Computed values

We ran HSE06 on AuBa2Cu (#194) and found that its V/N is 39.2 Å^3/atom.
We ran optB88-vdW on IrPtAl2 (P4/mmm) and found that its Debye characteristic temperature from elastic data is 359.8 K.
When AlMgNbO6Sr (#216) is calculated with HSE06 (remark: doubtful: the cell and its end members may not have kept one structure), the excess enthalpy over a mechanical mixture of Fm-3m Sr2AlNbO6 and Fm-3m Mg2AlNbO6 is 11.65 meV/atom.
We ran r2SCAN0 on AlAuS2 (#166) (+2% biaxial strain in the (0001) plane) and found that its theoretical E_gap is 3.54 eV.